Formula	System	Method	Remark	Core-level Ru 3d5/2 binding energy (from the Fermi level, calibrated to one measured line) [eV]	Core-level Ru 3d5/2 binding-energy shift (relative to the substrate's own line) [eV]	Initial-state part of the Ru 3d5/2 shift (relative to the substrate's own line) [eV]	Final-state (screening) part of the Ru 3d5/2 shift (relative to the substrate's own line) [eV]
bare (0001)-oriented ruthenium surface	surface Ru atom (bonded to H and 9 Ru, and to C of the adsorbate; 0.2 Å above the adsorbate-free surface's top heavy atom) beside the adsorbed product of the step C5H5* → C5H4* + H* (earlier: Cp is adsorbed alone), coverage 0.99 × 10¹⁴ cm⁻²	r²SCAN ΔSCF on r²SCAN+rVV10 geometries	its lab check passed, but had no case like this; the product may have lower forms	279.86	-0.13	-0.12	-0.01